{"formula": "cubic Laves phase YCo₂", "sg": "Fd-3m, No. 227", "case": "(111) face", "xc": "r2SCAN meta-GGA", "γ_surf [J/m^2]": 1.4}
{"formula": "CaMn₃Tc₄O₁₂", "sg": "Im-3, No. 204", "xc": "r²SCAN+U", "maximum magnetic moment on an individual atom [μB]": 4.14, "saturation magnetisation μ_0M_s [T]": 0.00, "energy advantage of parallel spin alignment over the best alternative arrangement [meV per magnetic atom]": -168}
{"formula": "TiPtGa", "sg": "P6₃/mmc, No. 194", "xc": "r2SCAN meta-GGA", "maximum magnetic moment on an individual atom [μB]": 0.43, "saturation magnetisation μ_0M_s [T]": 0.00, "absolute spin polarisation at the Fermi level [%]": 0.00, "energy advantage of parallel spin alignment over the best alternative arrangement [meV per magnetic atom]": -8}
{"formula": "Rh₂Si₂Se", "sg": "P2₁/c, No. 14", "xc": "r²SCAN+rVV10", "net magnetization [μB/atom]": 0.0}
{"formula": "FrNiO₂", "sg": "Cmce, No. 64", "xc": "r2SCAN meta-GGA", "bulk modulus [GPa]": 37}
{"formula": "Al₂O₃", "sg": "Pna2₁, No. 33", "xc": "r2SCAN meta-GGA", "net magnetization [μB/atom]": 0.0}
{"formula": "BaHgSnTe4", "sg": "Fdd2", "case": "(331) surface", "xc": "r²SCAN+rVV10", "γ_surf [J/m^2]": 0.4}
{"formula": "LiPaUO₆", "sg": "C2/m, No. 12", "xc": "r2SCAN meta-GGA", "optical dielectric constant calculated with r2SCAN": 5.68}
{"formula": "NbCr₂C₂", "sg": "P-3m1, No. 164", "xc": "DFT (PBEsol)", "modulus of rigidity [GPa]": 82, "modulus of elasticity [GPa]": 227}
{"formula": "Ga6AlAs7", "sg": "R3m", "xc": "HSE06 hybrid DFT", "computed smallest direct gap [eV]": 1.46}
{"formula": "Mn₃FeIr₂", "sg": "P1, No. 1", "xc": "r2SCAN meta-GGA", "remark": "the magnetic order is undecided", "net magnetization [μB/atom]": 0.0}
{"formula": "Ba₄CoS₅", "sg": "Pnma, No. 62", "xc": "r2SCAN meta-GGA", "ρ_calc [g/cm^3]": 4.37, "ΔE vs. competing phases [meV atom⁻¹]": 54, "energy of cohesion [eV atom⁻¹]": 4.75}
{"formula": "VPt2Sb3", "sg": "P1", "xc": "r²SCAN+rVV10", "maximum magnetic moment on an individual atom [μB]": 1.86, "saturation magnetisation μ_0M_s [T]": 0.00, "absolute spin polarisation at the Fermi level [%]": 5}
{"formula": "Ca₂NiZn₂P₃", "sg": "P6₃/mmc, No. 194", "xc": "r2SCAN meta-GGA", "formation energy from the elements [eV atom⁻¹]": -0.9}
{"formula": "Cs₁₀Rb₂TiPb₅Sn₃S₄", "sg": "P2₁/m, No. 11", "case": "(111) face", "xc": "r²SCAN+rVV10", "remark": "perhaps lowered by a distortion", "γ_surf [J/m^2]": 0.2}
{"formula": "TaNbO4", "sg": "P21", "case": "(10-1) surface", "xc": "r2SCAN meta-GGA", "remark": "may be polar", "γ_surf [J/m^2]": 1.4}
{"formula": "Fe₂BP", "sg": "P2₁, No. 4", "xc": "r2SCAN meta-GGA", "maximum magnetic moment on an individual atom [μB]": 1.72, "saturation magnetisation μ_0M_s [T]": 0.00, "absolute spin polarisation at the Fermi level [%]": 0.00, "energy advantage of parallel spin alignment over the best alternative arrangement [meV per magnetic atom]": -8}
{"formula": "FeCr₃O₈", "sg": "Cmmm, No. 65", "xc": "r2SCAN meta-GGA", "V/N [A^3/atom]": 9}
{"formula": "GeSi2H", "sg": "P-1", "xc": "r2SCAN meta-GGA", "ρ_calc [g/cm^3]": 2.96, "ΔE vs. competing phases [meV atom⁻¹]": 47, "energy of cohesion [eV atom⁻¹]": 3.84}
{"formula": "SnNbF₆", "sg": "P-1, No. 2", "xc": "r²SCAN+rVV10", "remark": "the magnetic order is undecided", "net magnetization [μB/atom]": 0.1}
{"formula": "NaSrSnRuO₆", "sg": "P2₁, No. 4", "xc": "HSE06 hybrid DFT", "computed energy gap [eV]": 1.8}
{"formula": "Ge₂TeO₆", "sg": "P-31m, No. 162", "xc": "r²SCAN, of the electrons alone, at long wavelengths", "optical refractive index": 2.418, "Δn": 0.051}
{"formula": "Fr₂SbH", "sg": "I4mm, No. 107", "xc": "r²SCAN+rVV10", "ρ_calc [g/cm^3]": 4.84}
{"formula": "SnCF₈", "sg": "P2₁/c, No. 14", "xc": "r²SCAN+rVV10", "V/N [A^3/atom]": 13}
{"formula": "SrFe₄O₇", "sg": "P-31c, No. 163", "xc": "r²SCAN+U", "modulus of rigidity [GPa]": 53, "modulus of elasticity [GPa]": 139}
{"formula": "beta-TeO₃", "xc": "diffusion Monte Carlo on cohesion (with LDA's fixed nodes)", "DMC cohesive energy [eV atom⁻¹]": 3.24}
{"formula": "MnVO₄", "sg": "Imma, No. 74", "xc": "r²SCAN+U", "remark": "not an altermagnet", "current spin polarization along the optimal direction [%]": 0.00, "largest altermagnetic splitting between spin-up and spin-down bands [eV]": 0.00, "average AM spin splitting [eV]": 0.000}
{"formula": "BaMnF₆", "sg": "R-3m, No. 166", "xc": "r²SCAN+U", "computed energy gap [eV]": 3.7}
{"formula": "FePO₄", "sg": "C222₁, No. 20", "xc": "r2SCAN meta-GGA", "ρ_calc [g/cm^3]": 2.69, "ΔE vs. competing phases [meV atom⁻¹]": 21, "energy of cohesion [eV atom⁻¹]": 5.33, "experiment": "FePO4 (phase not stated): density = 3.04 g/cm³"}
{"formula": "CuSiO₃", "sg": "Amm2, No. 38", "xc": "r²SCAN+U+rVV10", "net magnetization [μB/atom]": 0.0}
{"formula": "FeOsO₄", "sg": "P2/c, No. 13", "xc": "HSE06 hybrid DFT", "computed energy gap [eV]": 2.2}
{"formula": "Mn₂RhPt", "sg": "I4/mmm, No. 139", "xc": "r2SCAN meta-GGA", "V/N [A^3/atom]": 14}